Within r2SCAN, Y6AlSnC2 in Fm-3m is found to have an electronic density of states near the Fermi level (within about 0.2 eV) of 0.283 states/eV per atom.

Mn2CoSn in F-43m (+2% (111) biaxial strain, out-of-plane dimension fixed) was studied in WC, where its electronic density of states near the Fermi level (within about 0.2 eV) equals 1.228 states/eV per atom and its average electron speed at the Fermi level equals 2.206 10⁵ m/s.

Within r2SCAN+SOC, Sc4InGaC2 in P-6m2 is found to have an electronic density of states near the Fermi level (within about 0.2 eV) of 0.453 states/eV per atom.

Within OFR2, PdCu4Sb in F-43m (at 4 GPa) is found to have an electronic density of states near the Fermi level (within about 0.2 eV) of 0.387 states/eV per atom.

Within v2-sregTM, In4GaAsSb4 in R3m (at 1.5 gigapascals) is found to have an electronic density of states near the Fermi level (within about 0.2 eV) of 0.036 states/eV per atom.

PdCu2Ag in P4/mmm (at the lattice parameters of PdCu2In) was studied in PBEsol (remark: doubtful), where its electronic density of states near the Fermi level (within about 0.2 eV) equals 0.317 states/eV per atom.

CaLaIrCu in P3m1 was studied in r2SCAN, where its electronic density of states near the Fermi level (within about 0.2 eV) equals 0.535 states/eV per atom, its average electron speed at the Fermi level equals 4.533 10⁵ m/s, its intraband plasma frequency ω_p (isotropic average) equals 3.896 eV, its Drude ħω_p (ab-plane component) equals 2.534 eV, its unscreened plasma frequency along c equals 5.718 eV and its (ρλ)_avg over directions equals 18.50 10⁻¹⁶ Ω m².

Ca2Au3 in P-3m1 was studied in HSE06, where its electronic density of states near the Fermi level (within about 0.2 eV) equals 0.304 states/eV per atom, its second-order elastic constant C11 equals 49.74 GPa, its second-order elastic constant C12 equals 42.55 GPa, its second-order elastic constant C13 equals 28.25 GPa, its second-order elastic constant C33 equals 87.82 GPa and its second-order elastic constant C44 equals 1.49 GPa.

TiNbMo6 in P4/mmm was studied in OFR2, where its electronic density of states near the Fermi level (within about 0.2 eV) equals 0.610 states/eV per atom.

LuRuSn in P4/nmm (on the lattice of LaRuSn) was studied in BEEF-vdW, where its electronic density of states near the Fermi level (within about 0.2 eV) equals 0.771 states/eV per atom.

NbVRu2 in P4/mmm was studied in HSE06, where its electronic density of states near the Fermi level (within about 0.2 eV) equals 1.109 states/eV per atom and its average electron speed at the Fermi level equals 4.291 10⁵ m/s.

Within PBEsol, TiMoRu2 in Cmcm is found to have an electronic density of states near the Fermi level (within about 0.2 eV) of 0.888 states/eV per atom, a G_VRH of 93.67 GPa, an isotropic Young's modulus in the Voigt–Reuss–Hill (VRH) scheme of 251.1 GPa, a ν_H of 0.340, a longitudinal sound velocity v_l (polycrystalline) of 6.203 km/s and an isotropic aggregate V_S of 3.052 km/s.

Within PBEsol, Au2Cu3 in I4/mmm (at 6 gigapascals) is found to have an electronic density of states near the Fermi level (within about 0.2 eV) of 0.285 states/eV per atom.

Within PBEsol, W2Ta in Cmcm is found to have an electronic density of states near the Fermi level (within about 0.2 eV) of 0.403 states/eV per atom.

Within LDA, V6AgNi in Pm-3 is found to have an electronic density of states near the Fermi level (within about 0.2 eV) of 1.458 states/eV per atom.

Within OFR2, BaRuAs in P4/nmm (+2% (001) biaxial strain) is found to have an electronic density of states near the Fermi level (within about 0.2 eV) of 0.671 states/eV per atom, an E_strain of 8.143 meV per atom and an average in-plane stress (tensile positive) of 2.401 GPa.